| Formula | Space group | Functional | Result |
|---|---|---|---|
| VCrSb4 | P4/nbm | DFT-r2SCAN | mass per unit volume 7.67 g/cc; ΔE vs. competing phases 152 meV/atom; cohesive energy 3.03 eV atom⁻¹; N(E<sub>F</sub>) 0.55 per eV per atom |
| RbMnO2 | C2/m | r2SCAN+U+rVV10 | mass per unit volume 5.11 g/cc |
| Pd<sub>2</sub>AgTe | Fm-3m, No. 225 | r2SCAN+rVV10 | mass per unit volume 10.72 g/cc; ΔE vs. competing phases 84 meV/atom; cohesive energy 3.83 eV atom⁻¹; N(E<sub>F</sub>) 0.38 per eV per atom |
| Ba<sub>2</sub>Ir<sub>2</sub>Pt<sub>2</sub>B | Imm2, No. 44 | DFT-r2SCAN | mass per unit volume 12.19 g/cc; cohesive energy 5.68 eV atom⁻¹; N(E<sub>F</sub>) 0.50 per eV per atom |